First-principles data

formula	symmetry	system	theory	remark	result
4H-silicon carbide	-	Ga_{Si}-Cl_{C}, 4H polytype, charge -1, spin 1/2, on the hexagonal site of C and the hexagonal site of Si, about C1 symmetry, nucleus: C with 4 Si at 1.83 to 1.89 Å, 1.83 Å from the atom with the most spin	r2SCAN on HSE06 geometries	in a test radical the isotropic part was over 25% off the all-electron value	isotropic ¹³C hyperfine coupling a 26.3 MHz; axial ¹³C hyperfine coupling b (A∥ = a + 2b) 2.98 MHz
C	Fd-3m	Cr on C's site, charge 0, spin 1, about Td symmetry, nucleus: C with 3 C at 1.50 to 1.51 Å and 1 Cr at 1.78 Å, 1.78 Å from the atom with the most spin, mean of 4 alike	DFT-HSE06	-	isotropic ¹³C hyperfine coupling a -20.0 MHz; axial ¹³C hyperfine coupling b (A∥ = a + 2b) -0.81 MHz; net spin on the atom (in its Voronoi cell) -0.034 electrons; net s spin on the atom (in its PAW sphere) -0.007 electrons; net p spin on the atom (in its PAW sphere) -0.051 electrons